Calculated properties

Q: What does r2SCAN give for a Zn atom (bonded to 4 O; 2.39 Å from the defect) at interstitial H (charge +1; as a hydroxyl; nearest metals Zn at 2.4 Å, Ga at 2.4 Å, Zn at 2.4 Å, Ga at 2.6 Å and Zn at 3.0 Å) in Ga-Zn-O in the amorphous phase (Ga:Zn at. ratio 1:1) (remark: not checked against measurements; a learned potential made the glass; without the cell's charged background, about 0.2 eV higher per unit of positive charge; with the core hole its sign may differ)?
A: The initial-state contribution to the Zn 1s binding energy shift from the average over Zn atoms in the defect-free film is 0.33 eV and the Zn 1s binding energy shift without final-state effects, relative to the same atom in the absence of the defect is 0.44 eV.